NaLiWO4 (space group I-4) by RPA@r2SCAN -> energy of formation -2.24 eV/atom
AuCuIn2 (space group P-6m2) by BEEF-vdW -> density of states within about 0.2 eV of the Fermi level 0.406 states/eV per atom
MgZnSi2O6 (space group P3m1), on the lattice of CdZnSi2O6 by HSE06 -> theoretical smallest direct gap 2.369 eV, median energy of the optical transitions 11.26 eV
Y4HfGe3O14 (space group R-3m) by PBE0 -> theoretical band gap 5.88 eV
InTa7 (space group Cmmm), under 3 GPa by SCAN -> theoretical band gap 0.00 eV
Ni9Sn2Zn (space group P4/mmm) by MS1 -> density of states within about 0.4 eV of the Fermi level 0.571 states/eV per atom, spin polarisation near the Fermi level -40.24 %, largest spin moment on one atom 0.582 μB
Mg4SSe2Te (space group C222), C222 atomic arrangement by HSE06 -> volume 26.9 Å³/atom
Ag3Co5 (space group Pmm2) by PBEsol -> density 9.978 g/cm³, mean distance to the nearest neighbour 2.499 Å, lattice constant a 2.612 Å, lattice constant b 8.496 Å, lattice constant c 4.637 Å, mean distance from the Ag site to its 12 nearest neighbours 2.662 Å
AlCu4Sc5 (space group P4/mmm), uniaxially strained by +4.5% along [100], zero transverse strain by PBEsol -> density of states within about 0.2 eV of the Fermi level 0.733 states/eV per atom, energy relative to the unstrained cell 13.39 meV/atom, uniaxial stress, positive in tension 5.311 GPa
HgN4H8Cl2 (space group C2/m) by PET-OMat-S+D3(BJ) (machine-learned potential) -> volume 10.5 Å³/atom
NbMoSe4 (space group P-3m1), -3% uniaxial strain along [11-20] by rev-vdW-DF2 -> volume 20.8 Å³/atom
CN4Ta3Zr2 (space group P3m1) by r2SCAN+SOC -> volume 11.5 Å³/atom
AgAl2Cu2Ir3 (space group Pmmm) by HSE06 -> elastic Debye temperature 365.1 K
beta-HgS, under uniaxial strain of -3.6% in the [111] direction by WC -> energy relative to the unstrained cell 6.447 meV/atom, uniaxial stress, positive in tension -2.141 GPa
CrMn2MoRh12 (space group I4/mmm) by r2SCAN -> density 11.21 g/cm³, mean distance to the nearest neighbour 2.676 Å, lattice constant a 7.624 Å, lattice constant c 7.607 Å, mean distance from the Mo site to its 12 nearest neighbours 2.685 Å
La2O5Si (space group C2/c) by r2SCAN -> lowest optical phonon at the zone centre (negative if imaginary) 47.10 cm⁻¹, mean electronic relative permittivity 3.354, long-wavelength refractive index (mean over directions) 1.831; vs lab value: La2O5Si (P21/c): refractive index = 1.855 (at 589 nm, middle principal value)